Formula  Symmetry  Case  Theory  Remark  Electron affinity (EA) [eV]
CuSrAs  -  (11-20) film, about 8 Å thick (on the ordered crystal's own axes)  DFT-r2SCAN  -  2.80
orthorhombic ZnSi2O5(001) surface  Cmcm, orthorhombic  14.6 Å film  DFT-PBEsol  -  4.39
orthorhombic SnRuLi2O6(100) surface  Pnn2, orthorhombic  4.9 Å film  DFT-PBEsol  -  5.36
monoclinic ZnLiNaO2(100) surface  C2/m, monoclinic  5.3 Å film  HISS  -  1.30
LaAt3  -  iodine atom occupying an astatine lattice site (2-fold site) in a sheet, 1 in 24  DFT-r2SCAN  -  3.57
In2Al3N5  C2  (100) surface, 7.3 Å film  HISS  -  2.83
orthorhombic PbO(001) surface  P2_12_12_1, orthorhombic  13.0 Å film  GAM  -  2.61
rhombohedral GaGeSe  R-3m, rhombohedral  sheet, 1 layer  SCAN+rVV10  -  4.29
rhombohedral Ag6TeO6(11-20) surface  R-3, rhombohedral  10.3 Å film  SG4  -  4.66
tetragonal SiSe2  P-4m2, tetragonal  sheet, 3 layers  HSE06+D3  -  3.43
monoclinic Na2CN2(100) surface  C2/m, monoclinic  14.2 Å film  rev-vdW-DF2  -  2.05
trigonal AlAgSe2(11-20) surface  P3m1, trigonal  7.4 Å film  HSEsol  -  3.43
orthorhombic GaCsBr4(100) surface  Pnma, orthorhombic  12.2 Å film  DFT-r2SCAN  -  2.98
monoclinic BiCuBaSe3(010) surface  P2_1/m, monoclinic  6.2 Å film  DFT-HSE06  -  3.21
tetragonal NbK2RbO4(100) surface  I-42m, tetragonal  14.8 Å film  mBEEF  -  2.06
trigonal Co2CdF6(10-10) surface  P-31m, trigonal  17.9 Å film  r²SCAN+rVV10  doubtful: the cells may be in different spin or electronic states, so their differences needn't come from the stated change  3.86
monoclinic RuTl2Cl2Br4(001) surface  C2/m, monoclinic  17.5 Å film  DFT-r2SCAN  -  5.76
Li2MgTiO4  I-4m2  (100) surface, 4.0 Å film  r²SCAN+D3(BJ)-ATM  -  1.93
CoGeTe  Pbca  (001) surface, 11.0 Å film  r²SCAN+rVV10  -  4.79
monoclinic GaInAsSb(010) surface  Cm, monoclinic  8.6 Å film  DFT-PBEsol  -  3.91
Li2TeI6  -  selenium atom occupying a tellurium lattice site in a sheet, 1 in 7  DFT-r2SCAN  -  4.53
Ge5Si  P21  (001) surface, 11.8 Å film, hydrogen-capped  DFT-r2SCAN  -  3.67
Ag2HfCl6  P-31m  sheet, 2 layers  r²SCAN+rVV10  -  4.10
PbMnBr4  P2/m  sheet, 1 layer  HISS  -  3.41
rhombohedral Li2SeI6  R-3, rhombohedral  sheet, 2 layers  HSE06+D3  -  4.37
tetragonal In5PAs2Sb2(100) surface  I-4m2, tetragonal  8.8 Å film  DFT-r2SCAN  -  3.93
Na3BrI2  I4/mmm  (110) surface, 9.4 Å film  DFT-PBEsol  -  2.19
trigonal Nb2Li2Se3S(11-20) surface  P3m1, trigonal  5.2 Å film  DFT-HSE06  -  4.26
orthorhombic TlOCl  Pmmn, orthorhombic  sheet, 2 layers  rVV10  -  6.99
tetragonal Ga4InAs2Sb3(100) surface  I-4m2, tetragonal  8.5 Å film  r²SCAN+rVV10  -  4.14
orthorhombic K5H4F(100) surface  Immm, orthorhombic  5.9 Å film  DFT-HSE06  -  0.70
orthorhombic HgCdS2(100) surface  Pna2_1, orthorhombic  3.6 Å film  DFT-r2SCAN  -  4.02